Calculated properties

Compound & Case & Theory & Remark & Result \\
\hline
GaN (wurtzite), Ca content 8.33% and Hf content 8.33% of cation sites & (0001) thin film under 0% biaxial strain, one quasirandom Ga40Ca4Hf4N48 supercell & DFT (LDA) & not checked against measurements & electromechanical coupling factor kt² 4.0 % \\
a single Al adatom on α-cristobalite SiO2(101) with 4.9 F per nm² & unreacted with the surface & rev-vdW-DF2 & the same calculation in r2SCAN+rVV10 missed its lab check & E_bind vs. free atom (> 0 if bound) 0.25 eV \\
undercoordinated C site (three Si neighbors, one dangling bond) to which F has been added near the boundary between SiO2 and the polar planes of 4H-SiC (model 3) & 0.9 Å deep in 4H-SiC, interface 2, C-face (000-1) 4H-SiC/SiO2 & HISS & one site in one model; the site was built around H, so may be tight; a lower structure may be missing; not checked against measurements & binding energy of F relative to a free F atom (positive if bound), charge state 0 before and after binding 3.82 eV; energy gained on binding a free F atom with the Fermi level at the top of the 4H-SiC valence band 3.82 eV; Eb vs. free F atom (EF = Ev + Eg/2 in 4H-SiC, > 0 if bound) 3.82 eV \\
the aqueous cleavage of the Si-N bond of Si(NHSiH3)2(OH)-NHSiH3 (a cluster model of silicon nitride) by NH2O⁻ & 3 further explicit waters, etchant at 1 mol/L, associative path & PBE0-D3(BJ)/SMD//B3LYP-D4 & this method missed its lab check & ΔG of the product complex vs. separated reactants (25 °C) -20.9 kJ/mol \\
cassiterite (tin(IV) oxide) & nearest-neighbor Ta_Sn–Al_Sn pair, in the q = 0 charge state & DFT (r2SCAN) & such values missed their lab check, which had only other elements & initial-state ΔBE(Sn 3d) vs. defect-free crystal (single atom at r = 4.7 Å from defect center) -0.09 eV; initial-state ΔBE(Sn 3d) vs. defect-free crystal (single atom at r = 4.9 Å from defect center) 0.18 eV \\
amorphous InGaZnO4 (cooled at 3 K/ps) & In atom (with a share of the trapped electrons; neighbours O at 2.13, 2.23, 2.38 and 2.46 Å; nearest metal Ga at 3.14 Å; 3.99 Å from the defect) at interstitial H (charge -1; as a hydroxyl; nearest metals Zn at 2.4 Å, Ga at 2.5 Å, In at 2.6 Å, In at 2.7 Å and Zn at 3.0 Å) & DFT (r2SCAN) & such values missed their lab check, which had only other elements; a learned potential made the glass; it may ionize in a larger cell; metals trap two of the electrons, and in HSE06 such forms are almost never as stable as charge +1; includes a lasting rearrangement of the glass & ¹¹⁵In quadrupolar coupling constant C_Q -222 MHz; asymmetry ηQ of the quadrupole coupling tensor 0.81 \\
Si–O bond-breaking reaction of the SiO2 model cluster Si(OH)F2-OSiH3 with AcOH in water & associative attack at 1 molar etchant, with 3 more water molecules included explicitly & ωB97M-V/SMD//B3LYP-D4 & this method missed its lab check; the change with temperature is unreliable & Gibbs free energy of activation ΔG‡ at 80 °C for the greatest climb from the reactants or any previously reached minimum 82.6 kJ/mol; log10 of the Eyring rate constant per bond (s⁻¹) at 80 °C and 1 M etchant 0.6 \\
the reaction Ir(MeCp)* → Ir* + (MeCp)* on Ir(211) & - & harmonic transition-state theory on r²SCAN+rVV10//rev-vdW-DF2 & the same calculation in rev-vdW-DF2 missed its lab check on barriers; DFT didn't follow the whole path; the saddle is mainly another motion than the bond's breaking & log10(kf/s⁻¹) at 200 °C -2.2; log10(kf/s⁻¹) at 300 °C 0.5; log10(kf/s⁻¹) at 400 °C 2.4; log10 of the backward rate constant in site⁻¹ s⁻¹ at 300 °C and unit coverages 1.3 \\